{"compound": "Cd₆SnSb", "space_group": "P4/mmm, tetragonal", "method": "r2SCAN", "formation energy per atom [eV per atom]": 0.11}
{"compound": "Cs₂TeSe₄", "space_group": "C2/m, monoclinic", "method": "PBEsol", "formation energy per atom [eV per atom]": -0.65}
{"compound": "ordered RuP₀.₅As₀.₅", "space_group": "Pmc2₁, orthorhombic", "method": "MACE-MPA-0 (machine-learned potential)", "formation energy per atom [eV per atom]": -0.40}
{"compound": "Na2WO4", "space_group": "Fd-3m", "measured": "formation enthalpy -1544.7 kJ/mol, or -2.2872 eV/atom (single crystal, 298.15 K, solution calorimetry)", "method": "PBEsol", "remark": "doubtful: it includes the strain energy of another functional's geometry", "formation energy per atom [eV per atom]": -2.17}
{"compound": "YBiTe3", "space_group": "R3m", "method": "PBE", "remark": "doubtful: it includes the strain energy of another functional's geometry", "formation energy per atom [eV per atom]": -0.80}
{"compound": "TiGe₂O₆", "space_group": "C2/c, monoclinic", "method": "PBEsol", "formation energy per atom [eV per atom]": -2.18}
{"compound": "Hf₂ZrC₃", "space_group": "P3̄m1, trigonal", "method": "MACE-MPA-0 (machine-learned potential)", "formation energy per atom [eV per atom]": -0.98}
{"compound": "ordered Ta₀.₅Nb₀.₅WSe₀.₅S₃.₅", "space_group": "Pm, monoclinic", "method": "r2SCAN+rVV10", "remark": "doubtful: it includes the strain energy of another functional's geometry", "formation energy per atom [eV per atom]": -1.05}
{"compound": "ordered Ga₁.₅Al₀.₅O₃", "space_group": "R3, rhombohedral", "method": "PBEsol", "formation energy per atom [eV per atom]": -2.21}
{"compound": "K₃B₂Ta₃O₁₂", "space_group": "P6̄2m, hexagonal", "method": "PBEsol", "formation energy per atom [eV per atom]": -2.68}
{"compound": "PdAuSn₆Bi₂", "space_group": "P2, monoclinic", "method": "LDA", "remark": "doubtful: it includes the strain energy of another functional's geometry", "formation energy per atom [eV per atom]": -0.13}
{"compound": "ordered Hf₀.₅Zr₀.₅Si", "space_group": "Pmn2₁, orthorhombic", "method": "PBEsol", "formation energy per atom [eV per atom]": -0.96}
{"compound": "ordered Ga₀.₆Al₀.₄As", "space_group": "Cm, monoclinic", "method": "PBE+D3(BJ)", "formation energy per atom [eV per atom]": -0.35}
{"compound": "TaMo₂SbN₂", "space_group": "P4mm, tetragonal", "method": "PET-OMAD-S (machine-learned potential)", "formation energy per atom [eV per atom]": -0.17}
{"compound": "YSc₂InN₄", "space_group": "I4̄m2, tetragonal", "method": "PET-OMat-S (machine-learned potential)", "formation energy per atom [eV per atom]": -1.31}
{"compound": "ordered TiS₁.₅Se₀.₅", "space_group": "Cm, monoclinic", "system": "2D form, 1 layer", "method": "r2SCAN", "remark": "doubtful: it includes the strain energy of another functional's geometry", "formation energy per atom [eV per atom]": -1.27}
{"compound": "CdTiBr5Cl", "system": "sheet", "method": "AM05", "formation energy per atom [eV per atom]": -1.20}
{"compound": "SnSSe", "space_group": "Cm, monoclinic", "system": "2D form, 1 layer", "method": "PBE+D3(BJ)", "formation energy per atom [eV per atom]": -0.37}
{"compound": "Hf₃Zr₃SiC₂N₃", "space_group": "Cm, monoclinic", "method": "PET-OMAD-S (machine-learned potential)", "formation energy per atom [eV per atom]": -1.28}
{"compound": "InS", "space_group": "P-6m2", "measured": "InS (Pnnm): formation enthalpy -33.6 kcal/mol (298 K, combustion calorimetry)", "method": "PBE+D4", "remark": "doubtful: it includes the strain energy of another functional's geometry", "formation energy per atom [eV per atom]": -0.60}
{"compound": "TiPt₃Si₃Ge", "space_group": "Pm, monoclinic", "method": "r2SCAN", "remark": "doubtful: it includes the strain energy of another functional's geometry", "formation energy per atom [eV per atom]": -0.56}
{"compound": "W2HfTiO8", "space_group": "Pmmm", "method": "SCAN", "remark": "doubtful: it includes the strain energy of another functional's geometry", "formation energy per atom [eV per atom]": -2.68}
{"compound": "Co₃Ni₄Cu₃", "space_group": "P3m1, trigonal", "method": "PBEsol", "formation energy per atom [eV per atom]": 0.02}
{"compound": "Al2InGaTe4", "space_group": "I222", "method": "PET-OMAD-S (machine-learned potential)", "formation energy per atom [eV per atom]": -0.21}